the iron tungsten oxide Fe2WO6 [R3m] was studied in r2SCAN+U, where its calculated band gap equals 2.4 eV.

the copper vanadium oxide CuV3O8 [P-1] was studied in r2SCAN, where its ρ equals 3.79 g/cc, its E_hull (compound itself excluded from the hull) equals 27 meV atom⁻¹ and its atomization energy per atom equals 5.61 eV per atom.

the magnesium chromium selenide MgCr3Se4 [Pm-3m] was studied in r2SCAN, where its formation energy equals -0.9 eV per atom.

Within r2SCAN, the lead yttrium zirconium oxide PbY2ZrO6 [R3] is found to have a shear modulus of elasticity of 58 GPa and an E-modulus of 152 GPa.

the rhenium phosphide ReP [P-6m2] was studied in r2SCAN+rVV10, where its magnetization M equals 0.0 μB/atom.

the copper cobalt selenide Cu2CoSe3 [Cm] was studied in r2SCAN+rVV10, where its volume equals 19 Å³ per atom.

Within r2SCAN, Sc3AlN4 [R-3m] is found to have a bulk modulus of 224 GPa.

the tantalum iron silicide TaFeSi [Pnma] was studied in r2SCAN, where its ρ equals 10.77 g/cc, its E_hull (compound itself excluded from the hull) equals -64 meV atom⁻¹, its atomization energy per atom equals 6.27 eV per atom and its DOS at the Fermi level equals 0.57 per eV per atom.